## bare GaAs(110), surface As atom (bonded to 3 Ga, and to Si of the adsorbate; 0.4 Å below the adsorbate-free surface's top heavy atom) beside reacted SiHCl3 (split into Cl2HSi (on As) and Cl (on Ga)), coverage 0.74 per nm²
HSE06 ΔSCF on r2SCAN+rVV10 geometries results
remark: its lab check passed, but had no case like this; other products may be lower
XPS chemical shift of As 3d5/2 from the substrate component: 0.53 eV